Calculations on the (010) surface of GdNi (space group No. 63) with r2SCAN yield a work function of 2.71 eV. Calculations on MnIr2 (space group No. 139) with r2SCAN, from the optical spectrum yield a plasma energy of the free electrons of 5.15 eV. With r2SCANh, of the electrons alone, at long wavelengths, we obtain for VSbO5 (space group No. 9) a refractive index of 2.015 and a birefringence of 0.183. Calculations on the (001) surface of CoBe2 (space group Cmcm) (no spin) with r2SCAN yield a surface energy of 2.81 J/m².